Simulation summary

Q: What does DFT-LDA give for a two-dimensional (2D) nanosheet of SnSeTe?
A: The density of states N(E) averaged over approximately E_F ± 0.2 eV is 0.420 states/eV per atom.

Q: What does DFT (PBEsol) give for a sheet of TaSTe (two layers, parallel, S over Ta) (remark: doubtful)?
A: The E_vac − E_F is 4.26 eV.

Task: estimate the DFT (PBE) result for a two-dimensional (2D) nanosheet of WSSe (two layers, parallel, S over a hollow) (remark: doubtful).
Answer: electron affinity 3.23 eV

Q: What does MACE-MPA-0 (machine-learned potential) give for PdPtNi2Zn4 (Pmmm) (2 + 2 superlattice)?
A: The formation energy is -0.39 eV/atom.